DFT results

- amorphous SiO2 of low density, one NH3 molecule, at one cell's bottleneck, in a ring of 8 Si and 8 O atoms, centred 2.74 Å from the nearest atom of the undisturbed glass, closest contact H to O 2.21 Å: r²SCAN on r²SCAN+rVV10 geometries (remark: not checked against measurements; the glass is a bond-switching model; the top is approximate, as no saddle converged) permeation barrier (highest point on the lowest-barrier path through the glass, relative to the free gas) 0.03 eV, migration barrier from the lowest-energy site to the highest saddle point on the most favorable path through the glass 0.52 eV